Simulation summary

Task: estimate the HSE06 result for Pt₆In₈Si (platinum indium silicide) (space group R-3).
Answer: mean density of states in a window of roughly ±0.4 eV centred on EF 0.199 states/eV per atom

Q: What does HSE06 give for Mg₆Zn₃HgS₂Te₈ (space group Cm) (-1% biaxial strain parallel to (100))?
A: The volume is 29.9 Å^3/atom.

Task: estimate the r²SCAN+D3(BJ) result for CH₄N₂Se (space group Pmc2₁).
Answer: mh* (harmonic average over directions) 1.129 m0

Q: What does SevenNet-0 (machine-learned potential) give for Ba₆Pd₅O₁₅ (barium palladium oxide) (space group R32) (remark: without LO-TO splitting)?
A: The top zone-centre optical mode is 571 cm⁻¹.

Task: estimate the TPSSh result for GdLaO₃ (gadolinium lanthanum oxide) (space group P6₃/mmc).
Answer: net spin moment 1.40 μB/atom

Task: estimate the r²SCAN result for the Sc-Zr-Ta-Co compound Sc₄ZrTaCo₆ (space group I4/mmm).
Answer: aggregate shear-wave velocity VS 3.219 km s⁻¹ and Debye temperature from elastic constants 426.0 K

Q: What does LC-ωPBE give for KRhGeS₄ (space group Imma) (with the lattice vectors of AgRhGeS₄)?
A: The absorption edge at α = 10 μm⁻¹ is 7.437 eV, the R at 589 nm is 14.51 %, the n(589 nm) is 2.231, the extinction coefficient k at 589 nm is 0.000, the n(193 nm) is 2.685 and the extinction coefficient k at 193 nm is 0.000.

Q: What does HSE06+D3(BJ) give for AgAuS₂ (silver gold sulfide) (space group C2/m) (+1.5% biaxial strain parallel to (010)) (remark: doubtful)?
A: The calculated minimum vertical band gap is 1.630 eV.

Q: What does HSE06+D3 give for C₁₀H₁₀F₆ClN₂P (space group C2/m) (remark: doubtful)?
A: The electron band mass is 3.52 m0.

Q: What does HSE12 give for the Au-Pd-Cu-Sn compound AuPd₂CuSn₂ (space group P3m1) (+1% strain applied along the [1-100] axis)?
A: The calculated bandgap energy is 0.00 eV.

Q: What does LDA give for the Sr-Rh-Co compound Sr₂Rh₂Co (space group Immm)?
A: The net spin moment is 0.38 μB/atom.

Q: What does PBEsol+D3(BJ) give for hexagonal La₂O₃ (space group P-3m1) (remark: doubtful)?
A: The mh* (harmonic average over directions) is 1.471 m0.

Q: What does rigid-ion Morse (force field) give for Ba3NiO4 (space group R-3c) (-0.5% biaxial strain in the (0001) plane)?
A: The strain energy per atom is 0.397 meV atom⁻¹ and the average in-plane normal stress (+ tensile, − compressive) is -0.676 GPa.

Task: estimate the LDA result for Zr₆RuSi₂ (zirconium ruthenium silicide) (space group P-62m).
Answer: volume 18.7 Å^3/atom

Task: estimate the HSE06@PBE result for LaYAl2O6 (space group Imm2).
Answer: calculated minimum vertical band gap 6.008 eV

Task: estimate the HSE06+D3 result for CS₂ (space group R-3c) (at 1 GPa).
Answer: absorption edge at α = 10 μm⁻¹ 4.053 eV, R at 589 nm 13.68 %, n(589 nm) 2.174, extinction coefficient k at 589 nm 0.000, n(193 nm) 0.116 and extinction coefficient k at 193 nm 0.967

Task: estimate the HSE06+D3 result for SbNS₂F₆ (space group C2/m) (at 1 GPa).
Answer: calculated minimum vertical band gap 3.576 eV

Q: What does HSE06 give for LaAlSe₃ (lanthanum aluminum selenide) (space group R-3c)?
A: The calculated bandgap energy is 1.31 eV.

Q: What does r²SCAN+rVV10 give for CO₂ (space group C2/c)?
A: The calculated minimum vertical band gap is 7.140 eV.

Q: What does PET-OMat-S (machine-learned potential) give for W₃Ti₂Si₂C₇ (space group R3m)?
A: The G_Hill is 50.78 GPa, the Hill-averaged Young's modulus is 140.1 GPa, the elastic tensor component C11 is 275.6 GPa, the elastic tensor component C12 is 131.4 GPa, the elastic tensor component C13 is 148.1 GPa and the elastic tensor component C33 is 366.3 GPa.

Task: estimate the HSE06 result for TiTaRu₂Si₄ (titanium tantalum ruthenium silicide) (space group P4mm).
Answer: calculated bandgap energy 0.00 eV

Task: estimate the PBEsol result for YScSb (yttrium scandium antimonide) (space group P4/nmm).
Answer: elastic tensor component C33 158.6 GPa, elastic tensor component C44 40.16 GPa, VRH Poisson's ratio 0.255, polycrystalline longitudinal elastic wave velocity vl 4.876 km s⁻¹, aggregate shear-wave velocity VS 2.797 km s⁻¹ and Debye temperature from elastic constants 317.3 K

Q: What does MACE-MPA-0 (machine-learned potential) give for SrTa₂O₆ (strontium tantalum oxide) (space group P4/mmm)?
A: The elastic tensor component C44 is 54.77 GPa, the VRH Poisson's ratio is 0.302, the polycrystalline longitudinal elastic wave velocity vl is 6.582 km s⁻¹, the aggregate shear-wave velocity VS is 3.503 km s⁻¹ and the Debye temperature from elastic constants is 482.3 K.

Task: estimate the HSE06 result for the Mn-Co-Mg compound MnCo₂Mg₃ (space group P4/mmm) (with the lattice vectors of MnCo₂Tl₃).
Answer: elastic tensor component C13 5.27 GPa, elastic tensor component C33 16.54 GPa, elastic tensor component C44 19.29 GPa, largest on-site spin moment 4.844 μB, VRH Poisson's ratio 0.072 and polycrystalline longitudinal elastic wave velocity vl 3.731 km s⁻¹